According to MACE-MPA-0 (machine-learned potential), the (111) surface of Al [Fm-3m] (11.7 Å film) has a specific surface energy of 0.78 J/m². Measurements on Al (Fm-3m) find a mean surface energy of 1.1 J/m² (300 K, approximate). According to GGA-PBEsol, the AlCu (11-20) surface [R-3m] (d_slab = 9.6 Å) has a specific surface energy of 1.31 J/m². At the GGA-PBE level, the InO3Sc (0001) surface [R-3] (d_slab = 14.5 Å) shows a specific surface energy of 1.06 J/m². At the GGA-PBEsol level, the (010) surface of In2Al2N3P [Cm] (8.8 Å film) shows a specific surface energy of 1.00 J/m². At the DFT-LDA level, the (100) surface of BaCuNiAs2 [I-4m2] (8.4 Å film) (remark: doubtful: it includes the strain energy of another functional's geometry) shows a specific surface energy of 0.86 J/m². At the PBE+D3(BJ) level, the AlAs2Ga (11-20) surface [P3m1] (d_slab = 16.0 Å) (remark: doubtful: it includes the strain energy of another functional's geometry) shows a specific surface energy of 0.85 J/m². According to GGA-PBE, the Co2Si2Zr (100) surface [I4/mmm] (d_slab = 3.7 Å) has a specific surface energy of 2.51 J/m². According to r2SCAN+rVV10, the Pb7S6Se (100) surface [C2/m] (d_slab = 8.6 Å) has a specific surface energy of 0.57 J/m². At the GGA-PBE level, the (10-10) surface of NiAgCu2 [P-3m1] (4.6 Å film) shows a specific surface energy of 1.12 J/m². At the DFT-LDA level, the Al3CuNi (11-20) surface [P3m1] (d_slab = 4.1 Å) (remark: doubtful: it includes the strain energy of another functional's geometry) shows a specific surface energy of 1.66 J/m². At the GGA-PBEsol level, the CoNi2Si6 (100) surface [Immm] (d_slab = 3.8 Å) shows a specific surface energy of 1.65 J/m². According to PET-OMat-S (machine-learned potential), the AuNaTe (11-20) surface [P63/mmc] (d_slab = 4.7 Å) has a specific surface energy of 0.14 J/m². According to GGA-PBEsol, the MoSiSn (0001) surface [P3212] (d_slab = 4.7 Å) has a specific surface energy of 1.31 J/m². According to GGA-PBE, the CGeSi2 (11-20) surface [R3m] (d_slab = 5.3 Å) has a specific surface energy of 1.18 J/m². At the GGA-PBEsol level, the (11-20) surface of B2NP [R3m] (4.4 Å film) shows a specific surface energy of 1.12 J/m². According to GGA-PBEsol, the (11-20) surface of Ga3PAsSb [P3m1] (6.1 Å film) has a specific surface energy of 0.64 J/m². According to GGA-PBEsol, the CoMo (101) surface [P4/mmm] (d_slab = 4.3 Å) has a specific surface energy of 2.85 J/m². According to GGA-PBEsol, the hexagonal chromium disilicide (0001) surface (d_slab = 4.2 Å) (remark: doubtful: it includes the strain energy of another functional's geometry) has a specific surface energy of 2.37 J/m². At the PBEsol+D3(BJ) level, the Al3AsInSb3 (11-20) surface [R3m] (d_slab = 13.0 Å) (remark: doubtful: it includes the strain energy of another functional's geometry) shows a specific surface energy of 1.13 J/m². According to SevenNet-l3i5 (machine-learned potential), the titanium (110) surface [Fm-3m] (d_slab = 8.6 Å) has a specific surface energy of 1.31 J/m². Experimentally, Ti (phase not stated) has a mean surface energy of 1.7 J/m² (high temperature, printed temperature unit doubtful). According to GGA-PBEsol, the dimanganese arsenide (100) surface [P4/nmm] (d_slab = 8.9 Å) has a specific surface energy of 1.66 J/m². According to GGA-PBE, the (010) surface of AuGa [Pnma] (3.7 Å film) has a specific surface energy of 0.70 J/m². According to GGA-PBEsol, the In2PSb (11-20) surface [R3m] (d_slab = 6.7 Å) has a specific surface energy of 0.54 J/m². At the DFT-LDA level, the FeLiP (100) surface [P4/nmm] (d_slab = 7.3 Å) (remark: doubtful: it includes the strain energy of another functional's geometry) shows a specific surface energy of 1.97 J/m². According to SevenNet-l3i5 (machine-learned potential), the calcium nitride bromide (11-20) surface [R-3m] (d_slab = 3.7 Å) has a specific surface energy of 0.46 J/m². At the r²SCAN level, the C2NbTa (010) surface [C2/m] (d_slab = 6.3 Å) shows a specific surface energy of 3.32 J/m². At the GGA-PBEsol level, the (11-20) surface of Hg2PBr [R3m] (6.4 Å film) shows a specific surface energy of 0.12 J/m². According to GGA-PBEsol, the (11-20) surface of YAuGe [P63mc] (8.8 Å film) has a specific surface energy of 1.48 J/m². According to PW91, the magnesium monoxide (001) surface [Fm-3m] (d_slab = 8.4 Å) has a specific surface energy of 0.90 J/m². As measured, it has a surface energy of 1.15 J/m² (single crystal, (001) face, 298 K, in air, cleavage). At the PET-OMat-S (machine-learned potential) level, the (0001) surface of karelianite (vanadium trioxide) (d_slab = 4.7 Å) shows a specific surface energy of 1.31 J/m². At the GGA-PBE level, the C2Si5Sn (010) surface [Cm] (d_slab = 5.4 Å) shows a specific surface energy of 1.19 J/m². According to vdW-DF-cx, the CaF2-type cobalt disilicide (111) surface (d_slab = 9.2 Å) (remark: doubtful: it includes the strain energy of another functional's geometry) has a specific surface energy of 1.90 J/m².